DFT results

PBEsol run on Nb6Mo5Co (C2/m), neutral Co-on-Nb antisite (next to 1 Co and 7 Mo), 24-atom cell finished: density of states within about 0.4 eV of the Fermi energy = 0.800 states/eV per atom, spin polarization around the Fermi energy = 1.00 %, net μ_spin per cell = 1.838 μB, largest atomic spin magnetic moment = 1.143 μB
HSE06 run on BiIn₂GaS₆ (No. 11), (010) facet, thickness t = 3.8 Å finished: specific surface energy = 0.1 J m-2